DFT results

RuSi (space group Pm$\bar{3}$m, No. 221), Be dissolved, rich limits from the elemental reference phases or the onset of spontaneous vacancy formation, neglecting secondary compound phases by optB86b-vdW on r2SCAN geometries (remark: not checked against measurements) -> Ru-rich equilibrium activation enthalpy of interstitial diffusion, with its most stable site as the zero of energy 5.51 eV, Si-rich equilibrium activation enthalpy of interstitial diffusion, with its most stable site as the zero of energy 4.91 eV